Calculated properties

r2SCAN ΔSCF on r2SCAN+rVV10 geometries run on Ru(0001)-(2×2) with 0.25 ML of O in hcp sites, C atom (bonded to 3 H and C; one of 3 alike) of intact adsorbed NEt3, coverage 0.99 per nm² (remark: not checked against measurements; the hole is probably overscreened in this small cell) finished: core-level C 1s binding-energy shift (relative to C bonded to 3 H and C in gaseous NEt3, after adding the adsorbate-free surface's work function) = -0.19 eV, final-state (screening) part of the C 1s shift (relative to C bonded to 3 H and C in gaseous NEt3, after adding the adsorbate-free surface's work function) = -1.40 eV
r2SCAN ΔSCF on r2SCAN+rVV10 geometries run on amorphous SiO2 surface at a coverage of 4.1 OH per nm², C atom (in a molecule with no bond to the surface; bonded to 3 F and C; one of 2 alike) of intact adsorbed hexafluoroacetylacetone (enol), coverage 0.69 per nm² (remark: not checked against measurements; one small patch, and a learned potential made the glass; the surface is metastable, as it has a lower form) finished: C 1s BE shift relative to the C site in gaseous H(hfac) with bonds to 3 F and C and heavy-atom neighbors at 1.34, 1.34, 1.34 and 1.52 Å = -0.71 eV, initial-state part of the C 1s shift (relative to C bonded to 3 F and C in gaseous Hhfac, 1.34, 1.34, 1.34 and 1.52 Å from its heavy neighbours) = -0.10 eV, final-state (screening) part of the C 1s shift (relative to C bonded to 3 F and C in gaseous Hhfac, 1.34, 1.34, 1.34 and 1.52 Å from its heavy neighbours) = -0.61 eV
r2SCAN ΔSCF on r2SCAN+rVV10 geometries run on adsorbate-free Mo(110), C atom (bonded to 2 C and N, and to Mo of the surface; C-C 1.41 to 1.45 Å, C-N 1.43 Å, C-surface Mo 2.47 Å) of intact adsorbed benzotriazole, coverage 0.89 per nm² (remark: not checked against measurements) finished: core-level C 1s binding-energy shift (relative to C bonded to N and 2 C in gaseous benzotriazole, 1.36, 1.39 and 1.41 Å from its heavy neighbours, after adding the adsorbate-free surface's work function) = -1.44 eV, initial-state part of the C 1s shift (relative to C bonded to N and 2 C in gaseous benzotriazole, 1.36, 1.39 and 1.41 Å from its heavy neighbours, after adding the adsorbate-free surface's work function) = 1.65 eV, final-state (screening) part of the C 1s shift (relative to C bonded to N and 2 C in gaseous benzotriazole, 1.36, 1.39 and 1.41 Å from its heavy neighbours, after adding the adsorbate-free surface's work function) = -3.09 eV